We ran mBEEF on a neutral O interstitial in YInAl2N4 [I-4] (40-atom cell, from the pure elements) (remark: doubtful: it includes the strain energy of another functional's geometry) and found that its ΔEf is -0.32 eV.
When a neutral vacancy on the yttrium sublattice in YInSe₂ [R3̄m, No. 166] (28-atom cell, from the pure elements) is calculated with DFT-PBEsol, the ΔEf is 5.92 eV.
When a neutral Cs vacancy in CsLaIn2Br6 [R3] (40-atom cell, from the pure elements) is calculated with PET-OMat-S (machine-learned potential), the ΔEf is 2.90 eV.
We ran DFT-PBEsol on a neutral vacancy on the aluminum sublattice (7-fold site) in YPd₄Al₃ [R3̄m, No. 166] (32-atom cell, from the pure elements) and found that its ΔEf is 2.45 eV.
We ran DFT (r2SCAN) on a neutral vacancy on the germanium sublattice in HfFe₄Ge₂ [P4₂/mnm, No. 136] (28-atom cell, from the pure elements) and found that its ΔEf is 2.07 eV.
We ran DFT-PBEsol on a neutral Cd vacancy in a sheet of CdCl2 (36-atom cell, Cl-rich) and found that its ΔEf is 2.40 eV.
We ran DFT (LDA) on a neutral Sc-on-In antisite (site 2 of 2) in YScIn2N4 [C2/m] (32-atom cell, from the pure elements) (remark: doubtful: it includes the strain energy of another functional's geometry) and found that its ΔEf is -4.30 eV.
We ran BEEF-vdW on a neutral aluminum-on-cobalt antisite defect (site 1 of 2) in Ru₂Co₃NiAl₆ [Pmmm, No. 47] (24-atom cell, from the pure elements) (remark: doubtful: it includes the strain energy of another functional's geometry) and found that its ΔEf is 1.48 eV.
We ran PET-OMAD-S (machine-learned potential) on a neutral vacancy on the germanium sublattice (site 2 of 3) in IrGe₂ [C2/m, No. 12] (36-atom cell, Ge-rich) and found that its ΔEf is 1.73 eV.
We ran DFT-PBEsol on a neutral hydrogen interstitial defect in RbCdInCl₆ [P312, No. 149] (27-atom cell, from the pure elements) and found that its ΔEf is 1.64 eV.
We ran r2SCAN+SOC on a neutral gallium-on-copper antisite defect in ordered TiCoCuGa₀.₅Al₀.₅ [P4̄m2, No. 115] (32-atom cell, from the pure elements) (remark: doubtful: it includes the strain energy of another functional's geometry) and found that its ΔEf is 0.02 eV.
We ran DFT (r2SCAN) on a neutral vacancy on the oxygen sublattice (site 1 of 2) in cadmium(II) oxide [Pmmn, No. 59] (24-atom cell, Cd-rich) and found that its ΔEf is 0.43 eV.
We ran hybrid DFT (HSE06) on a neutral H interstitial in LaRhZn11 [P-1] (26-atom cell, from the pure elements) (remark: doubtful: it includes the strain energy of another functional's geometry) and found that its ΔEf is 0.25 eV.
We ran DFT (r2SCAN) on a neutral hydrogen interstitial defect in TiTaMo₂ [P4mm, No. 99] (32-atom cell, from the pure elements) and found that its ΔEf is -0.59 eV.
We ran hybrid DFT (HSE06) on a neutral Ti vacancy in TiMnTe4 [P-3m1] (24-atom cell, from the pure elements) (remark: doubtful: it includes the strain energy of another functional's geometry) and found that its ΔEf is 4.04 eV.
We ran DFT-PBEsol on neutral interstitial germanium in SrAg₂GaGe [I4mm, No. 107] (25-atom cell, from the pure elements) and found that its ΔEf is 1.60 eV.
We ran DFT (r2SCAN) on a neutral vacancy on the phosphorus sublattice (site 2 of 2) in GaAl₆P₃As₄ [P1̄, No. 2] (28-atom cell, from the pure elements) and found that its ΔEf is 0.77 eV.
We ran DFT (r2SCAN) on a neutral vacancy on the germanium sublattice in EuAu₂Ge₂ [I4/mmm, No. 139] (25-atom cell, from the pure elements) (remark: doubtful: it includes the strain energy of another functional's geometry) and found that its ΔEf is 0.82 eV.
When a neutral Ga vacancy (12-fold site) in BaNi4Ga6 [P-6m2] (33-atom cell, from the pure elements) is calculated with AM05 (remark: doubtful: it includes the strain energy of another functional's geometry), the ΔEf is 1.77 eV.
When a neutral gallium-on-hafnium antisite defect in Hf₃Rh₂NiGa₃ [P31m, No. 157] (27-atom cell, from the pure elements) is calculated with optB86b-vdW (remark: doubtful: it includes the strain energy of another functional's geometry), the ΔEf is 1.44 eV.
When a neutral Al vacancy (site 1 of 3) in Ba2Ag3Al4Sn [P-4m2] (30-atom cell, from the pure elements) is calculated with r2SCAN+SOC (remark: doubtful: it includes the strain energy of another functional's geometry), the ΔEf is 0.88 eV.
We ran SevenNet-0 (machine-learned potential) on a neutral platinum-on-rhodium antisite defect in Sc₂Rh₄Pt₂B [I4/mmm, No. 139] (36-atom cell, from the pure elements) and found that its ΔEf is -0.38 eV.
When a neutral vacancy on the tungsten sublattice (next to 7 Ta and 1 W) in Ta₁₃W₃ [Amm2, No. 38] (32-atom cell, W-rich) is calculated with r2SCAN+D3(BJ), the ΔEf is 3.46 eV.
When a neutral vacancy on the rhodium sublattice in a sheet of RhGaSe₃ (20-atom cell, from the pure elements) is calculated with hybrid DFT (HSE06) (remark: doubtful: it includes the strain energy of another functional's geometry), the ΔEf is 3.34 eV.